Calculated properties

formula, symmetry, system, functional, remark, result
wurtzite Al0.67Sc0.33N carrying Si on the cation sublattice at 4.17% site occupancy and C on the anion sublattice at 4.17% site occupancy, -, "fully relaxed, single Al30Sc16Si2C2N46 SQS", r2SCAN, the same calculation in r2SCAN+rVV10 missed its lab check, optical permittivity perpendicular to c 5.09; optical permittivity along c 5.38
amorphous SiO2 with 4.1 OH per nm², -, "band of the bend of OH bonded to Hf and Si (mixed with the Si-O stretch of O bonded to Hf and Si; the higher in wavenumber of 2 such; one mode per cell) at the reacting site before the step O-H* + (O)2HfCl2* → (O)3HfCl* + HCl (earlier: HfCl4 binds at O-H and loses Cl as HCl, then the grafted group loses Cl as HCl to another O-H), 1.5 nm² cell", r2SCAN+rVV10, "one small patch, and a learned potential made the glass", share of the named motion in the band 55 %
dinickel silicide (Ni2Si), "Pnma, no. 62", "interstitial Si, silicon split-interstitial pair centered on an silicon lattice site, approx. ⟨201⟩-oriented", r2SCAN + dilute-defect thermodynamics with r2SCAN vibrations, not checked against measurements, log10 of the equilibrium concentration per lattice site at 400 °C (stoichiometric crystal) -32.9; log10 of the equilibrium concentration per lattice site at 400 °C (0.2 at.% excess Ni) -35.9; log10 of the equilibrium concentration per lattice site at 400 °C (0.2 at.% excess Si) -24.3
gaseous Mo(acac), -, name: (acetylacetonato)molybdenum, ωB97M-V//ωB97X-D3(BJ), a ground state's spin is unsure, ground-state spin multiplicity 6
isolated Pd atom on substrate-free 1T-HfS2 single layer with a cross-layer S vacancy pair on nearest-neighbour top and bottom sites, -, relaxed adsorption geometry, r2SCAN+rVV10, -, Bader charge of Pd -0.86 e; Hirshfeld moment of Pd 0.00 μB; net spin moment 0 μB; shortest Pd-Hf distance 2.63 Å
aminated m-HfO2(001) with 3.8 bridging NH2/nm² and 3.8 bridging OH/nm², -, "reaction SiMe3(NMe2) → SiMe3* + NMe2* (SiMe3(NMe2) = (dimethylamino)trimethylsilane), 10 Pa gas pressure, 1.06 nm² cell", transition-state theory on rev-vdW-DF2//r2SCAN+rVV10, "this method missed its lab check on sticking probabilities; the product can fall back, so it assumes a further step that takes 1 s; the slab has a lower form; with estimated vibrations", "log10 of the net rate per site in s⁻¹, ignoring competing reactions (150 °C) -21.1; log10 of the net rate per site in s⁻¹, ignoring competing reactions (250 °C) -20.1; log10 of the net rate per site in s⁻¹, ignoring competing reactions (350 °C) -19.3; log10 of the net rate per site in s⁻¹, ignoring competing reactions (450 °C) -18.8"
tellurium-doped Si3Ge (P-4m2) containing 2.5×10²⁰ cm⁻³ of substitutional Te_Ge (2.08% of that sublattice), -, "non-SOC calculation, ordered alloy host at its undoped r2SCAN lattice constants, periodic neutral impurity array", r2SCAN, not checked against measurements, Fermi level above the conduction band edge (undoped host with as many electrons in rigid bands) 0.337 eV; density of states at the Fermi level (undoped host with as many electrons in rigid bands) 3.5e+21 per eV per cm³
the gas-phase reaction HCOOH → HCO + OH, -, -, rev-vdW-DF2//PBE0-D3(BJ), not checked against measurements, reaction enthalpy at 298 K 466.2 kJ/mol
H-covered Si(110) surface, -, "band of the Si-H stretch of SiH bonded to Ge and two Si (one mode per cell) at the reacting site after the step H* + H* → H2(g) (at two bonded surface atoms (Si-H and Ge-H)), slab model with a cell area of 1.3 nm²", rev-vdW-DF2, the product may have lower forms, harmonic wavenumber 2050 cm-1
gas-phase dissociative ionization e⁻ + InEt2(hmds) → InEt2⁺ + hmds + 2 e⁻, -, hmds: bis(trimethylsilyl)amido, PBE0-D3(BJ)//ωB97X-D3(BJ), not checked against measurements, thermochemical threshold energy at 0 K 9.15 eV
freestanding single-vacancy graphene (one C removed) with one H atom on it, -, transition-state structure for through-plane transport, r2SCAN+rVV10, -, distance from the sheet's mid-plane 0.00 Å; Bader charge of H 0.17 e; magnetic moment in the PAW sphere of H 0.00 μB; shortest distance from the guest H to the sheet's C 1.04 Å; largest displacement of an atom of the sheet 0.07 Å; deformation energy of the sheet 0.18 eV
ZnO (bulk), P63mc, "etch reaction ZnO(s) + 2 H(Me2amd)(g) → Zn(Me2amd)2(g) + H2O(g) (Me2amd = N,N'-dimethylacetamidinate)", HSE06-D3(BJ)//r2SCAN+rVV10, only r2SCAN+rVV10 has a lab check's verdict, overall reaction energy per atom removed 1.30 eV